## La4Mg3Ni2 in P2/m
r²SCAN results
closest Ni–Ni contact distance: 2.55 Å
NN La–Ni separation: 2.78 Å
NN Mg–Ni separation: 3.09 Å
closest Mg–Mg contact distance: 3.15 Å

## Fe2CrGe in F-43m
r²SCAN results
NN Fe–Cr separation: 2.53 Å
closest Fe–Fe contact distance: 2.53 Å
NN Fe–Ge separation: 2.53 Å